How well do first-principles methods describe YbBe13 (Fm-3c)?

Density. Calculations give 3.68 g/cm³ with r²SCAN. Experiment gives 3.651 g/cm³ (X-ray density).